DFT results

CuInS2 (Pna21) / HSE / calculated smallest valence-to-conduction band separation at the same k-point 1.34 eV / theoretical density 4.67 g/cm³ / E_hull (compound itself excluded from the hull) -76 meV atom⁻¹ [measured: CuInS2 (chalcopyrite, I-42d): band gap = 1.5 eV; CuInS2 (roquesite, I-42d): density = 4.74 g/cm³ (X-ray density)]
CeThO4 (P4/mmm), (100) surface / GGA-PBEsol / specific surface energy 1.1 J/m^2
AcSi2 (P42/mmc), (112) surface / r2SCAN+rVV10 / specific surface energy 0.8 J/m^2
MgBe3TeSe3 (Pmn21), carriers: holes / HSE06 with spin-orbit coupling where it matters, at 300 K / hole density-of-states effective mass (HSE06) 0.58 m0
Tl2ZnCl4 (Pnma) / r2SCAN+rVV10 / atomic volume 28 Å³ per atom
Na2SrTeI2 (P4/nmm) / r2SCAN+rVV10 (remark: or more) / heaviest principal electron mass 50 m0 / hole effective mass in the heaviest direction 50 m0
Sr3V2O8 (R-3c) / r²SCAN / total magnetic moment per atom 0.0 Bohr magnetons per atom
Ge2Nb5S10 (Cmcm) / r2SCAN+rVV10 / Wulff-shape surface energy Σγ_hkl A_hkl/ΣA_hkl 0.53 J/m^2 / largest {hkl} Wulff area fraction 67 % / Wulff shape flatness 4.55 / elongation of the Wulff polyhedron 1.09 / Wadell sphericity of the Wulff polyhedron 0.64 / 5 nm particle formation energy -0.990 eV atom⁻¹
GaSnSbSiS6 (P-1) / optB86b-vdW / total magnetic moment per atom 0.0 Bohr magnetons per atom
Y3BiO3 (C2/m) / r²SCAN / theoretical density 6.59 g/cm³ / E_hull (compound itself excluded from the hull) 36 meV atom⁻¹ / cohesion energy 6.35 eV atom⁻¹
LuRhO3 perovskite / r²SCAN / compression modulus 211 GPa
Sc12Ga3SbO24 (R3) / HSE / formation energy from the elements -3.2 eV atom⁻¹
Rb4Si5O12 (P-4) / r2SCAN+rVV10 / theoretical density 3.34 g/cm³ / E_hull (compound itself excluded from the hull) 70 meV atom⁻¹ / cohesion energy 5.68 eV atom⁻¹
MgCdZn2S4 (I-42m), (001) surface / r²SCAN / specific surface energy 0.7 J/m^2
Na5Au3Hf4O12 (Cmcm) / r²SCAN / atomic volume 13 Å³ per atom
delafossite AgInO2 / r²SCAN / formation energy from the elements -1.2 eV atom⁻¹